Simulation summary

Formula & System & Theory & Remark & ω_max of H (harmonic) [cm-1] & H Bader charge [e] \\
\hline
O vacancy capturing one H in amorphous In-W-O (In:W = 14:1) & charge state -1, H–In bond lengths 1.80, 1.86 and 2.44 Å, nearest H–O distance 2.37 Å & r2SCAN & a learned potential made the glass; this method's wavenumbers just missed their lab check & 1736 & -0.43 \\
H interstitial in amorphous In-Sn-O (In:Sn = 5:1) & Sn–H–In bridge in charge state -1, Sn–H 1.74 Å, H–In 1.85 Å, min. H···O separation 2.44 Å & r2SCAN & a learned potential made the glass; this method's wavenumbers just missed their lab check & 2102 & -0.46 \\